Simulation summary

1. diamond cubic elemental silicon (space group Fd-3m), interstitial niobium (Nb<sub>i</sub>), lowest-energy configuration for each charge state: DD-r2SCAN (remark: the spin is unsure) relaxation volume ΔV<sub>rel</sub> of the +1 charge state, Fermi energy at the valence band edge 10.0 Å3, ΔV<sub>rel</sub> (q = +1, E<sub>F</sub> = E<sub>C</sub>) 7.3 Å3, rate of change of the formation energy with equibiaxial tensile strain in (001), charge +1, Fermi level at the top of the valence band -78 meV/%, first derivative of the defect formation energy with respect to tensile strain, [110] uniaxial stress, q = +1, Fermi level pinned at the top of the valence band -37 meV/%
2. P21/c ZrO<sub>2</sub> with 3.12% of the cations replaced by Mg, charge-balanced by O vacancies at 1.56% site concentration, epitaxially strained to the (111) plane of the polar phase at +1% biaxial strain, in its own lowest-energy orientation, single Zr<sub>31</sub>MgO<sub>63</sub> SQS: LDA (remark: not checked against measurements; the monoclinic phase is strongly distorted) calculated E<sub>gap</sub> (counting any defect levels) 3.45 eV
3. unsupported 5-cation-layer Hf<sub>0.5</sub>Zr<sub>0.5</sub>O<sub>2</sub> (112) slab cleaved from the tetragonal P42/nmc phase, bare slab with cations ordered in alternating Hf and Zr planes, Miller indices for a 3.6 × 3.6 × 5.2 Å cell: LDA on r2SCAN+rVV10 geometries (remark: not checked against measurements; the film left that phase as it relaxed, and what it became depends on the search) surface excess energy per unit area relative to the parent crystal, averaged over both sides 1.808 J/m², ΔE vs. bulk monoclinic (P21/c) 912.3 meV per cation, magnitude of the vacuum potential step across the slab 0.00 eV
4. gas-phase dissociative ionization e⁻ + AlH2(NHtBu) → AlH2 + NHtBu⁺ (rearranged) + 2 e⁻: B2GP-PLYP-D3(BJ)//ωB97X-D3(BJ) (remark: not checked against measurements) reaction threshold energy from thermochemistry at 0 K 9.29 eV
5. gas-phase reaction [VEt4]2 → 2 VEt4: ωB97M(2)//PBE0-D3(BJ) (remark: not checked against measurements; a ground state's spin is unsure; a species has a lower, rearranged form; the dimer is a loose pair) ΔH<sub>diss</sub> at 298 K 14.0 kJ mol⁻¹
6. oxygen vacancy in 5:1:3 amorphous In-Ga-Zn oxide (In:Ga:Zn cation ratio), model 1 (168 atoms/cell): HSE06 (remark: a learned potential made the glass; not checked against measurements; a lower path may be missing) percolation barrier for migration, referenced to the deepest site, charge +2 1.23 eV
7. gaseous CFBrI2⁺, doublet, rearranged, cation of: bromofluorodiiodomethane: ωB97X-D3(BJ) Hirshfeld spin population on the Br atom 0.00, per-atom I Hirshfeld spin population 0.49
8. hydroxylated anatase TiO<sub>2</sub>(001) with 4.7 terminal OH/nm², reaction OH* + CF3COOH → O2CCF3* + H2O (surface group's replacement), 1.28 nm² supercell: r2SCAN+rVV10 (remark: the saddle covers only a later part of the step) TS distance between the H and O atoms that become bonded 0.97 Å, TS distance between the Ti and O atoms that become bonded 2.71 Å, TS bond length of the O–H bond that is cleaved 1.84 Å, TS bond length of the Ti–O bond that is cleaved 2.03 Å, ν<sub>i</sub>(TS), lower bound 36 cm-1
9. the gas-phase reaction SnMe3(OCH2CF3) → SnMe3 + OCH2CF3: r2SCAN-D4//PBE0-D3(BJ) (remark: not checked against measurements) BDE_298 342.1 kJ mol⁻¹
10. c-boron nitride, magnesium substitutional on boron (MgB), defect charge -1, concentration 1e20 cm⁻³, carrier-phonon scattering not included: PBEsol (partly with r2SCAN force constants) + T-matrix and Boltzmann transport (remark: the same calculation in r2SCAN missed its lab check on dopants that give free carriers; the defect's scattering is probably a little low) mean defect scattering rate of 3 THz phonons 0.23 ns⁻¹, mean defect scattering rate of 4 THz phonons 0.84 ns⁻¹, mean defect scattering rate of 6 THz phonons 8.5 ns⁻¹, mean defect scattering rate of 8 THz phonons 130 ns⁻¹, mean defect scattering rate of 12 THz phonons 130 ns⁻¹, mean defect scattering rate of 16 THz phonons 110 ns⁻¹
11. single-layer WSe<sub>2</sub> with an amorphous HfO<sub>2</sub> overlayer, model's only Hf atom bonded to five O in the amorphous HfO2 in a stack: PBEsol on HSE06+D3(BJ) geometries (remark: atoms' shifts narrowly missed their lab check; one small model of the interface; the frozen core made Hf's shifts 21% too large in test molecules) Hf 4f ΔBE (initial state) vs. the a-HfO<sub>2</sub> interior average 0.19 eV
12. formation of GeH<sub>2</sub>(OH)(SiH<sub>3</sub>) and SiH<sub>4</sub> from H<sub>2</sub>O and GeH<sub>2</sub>(SiH<sub>3</sub>)<sub>2</sub> in aqueous solution, in pure water, 1 M undissociated molecules, continuum solvation only: ωB97M-V/C-PCM//B3LYP-D4 (remark: checked against only a few measurements) reaction Gibbs energy Δ<sub>r</sub>G at 25 °C -3.7 kJ mol⁻¹